RbNdS2(0001)/rhombohedral alumina(0001) interface by r2SCAN+rVV10 -> work of separation 0.48 J/m², shortest distance across 2.48 Å, interface dipole -2.66 eV
interface between tantalum digermanide and H-terminated diamond(111) by r2SCAN with HSE06 band edges (remark: this method failed its lab check) -> electron barrier 4.79 eV, hole barrier 0.51 eV
CdS0.75Te0.25/AlP0.25Sb0.75 on MgS0.625Te0.375(110) by HSE06 with spin–orbit coupling -> hole barrier from the first layer into the second -0.957 eV, computed first layer's gap 1.415 eV, computed second layer's gap 1.288 eV
CaZn2P2(0001)/osmium monosilicide (100) interface by r2SCAN+rVV10 -> work of separation 2.02 J/m², shortest distance across 2.32 Å, interface dipole -0.45 eV
Sc substituting for Ni at the NiGe(010)/Ge(001) interface, 1.55×10¹⁴ cm⁻² by r2SCAN (remark: another sort of site lies lower; the Fermi level reaches a band edge; a lone dopant may differ; an idealized interface; this method failed its lab check) -> electron barrier 0.21 eV, hole barrier 0.15 eV
interface between Zr5Si3 and silicon(111), with segregated La by r2SCAN -> interface energy 0.68 J/m²
SrPd5(10-10)/titanium dioxide (101) (P42/mnm) interface by r2SCAN+rVV10 -> shortest distance across 2.27 Å, interface dipole -1.77 eV
Ta3Ir on amorphous HfSiO4 by r2SCAN with HSE06 band edges (remark: a learned potential made the glass; doubtful) -> hole barrier 4.589 eV
film of crystalline MoWC2 on a-Al2O3, with 4.5 O/nm² at the interface by r2SCAN with HSE06 band edges (remark: a learned potential made the glass; doubtful) -> hole barrier 3.75 eV
film of chromium on a-SiO2 by r2SCAN (remark: a learned potential made the glass) -> effective work function 4.051 eV, work function of the parted electrode 4.006 eV
strontium(10-10)/cesium oxide (0001) by r2SCAN+rVV10 with HSE06 band edges (remark: this method failed a lab check: a barrier's change between two metals on one substrate) -> electron barrier 1.57 eV, hole barrier 0.69 eV
Ta3Al on amorphous HfSiO4 by r2SCAN (remark: a learned potential made the glass; this method failed a lab check: effective work function on HfO₂) -> effective work function 4.088 eV
Pm-3m HfRu(110) on P63/mmc WSe2(0001) by r2SCAN+rVV10 -> shortest distance across 2.60 Å, interface dipole 0.17 eV
P42/mnm MoO2(101) on Pmc21 AlGaN2(100) [wurtzite (11-20)] by r2SCAN+rVV10 (remark: this method failed a lab check: work of separation) -> work of separation 2.92 J/m²
interface between Rh2Si and silicon(110), with segregated Ba by r2SCAN with HSE06 band edges (remark: this method failed its lab check) -> electron barrier 0.59 eV, hole barrier 0.53 eV
tin monoxide (001)/InGaP2(100) [zincblende (110)] interface by r2SCAN+rVV10 -> work of separation 0.51 J/m², shortest distance across 2.94 Å, interface dipole -0.87 eV